crystal  symmetry  system  method  result
InSb  Cmcm  biaxially strained by -1% in the (010) plane  LDA  DOS within ~0.4 eV of E_F 0.405 states/eV per atom
TaCo3Si5  I-4m2  -  PET-OMat-S (machine-learned potential)  average volume per atom 13.7 Å^3/atom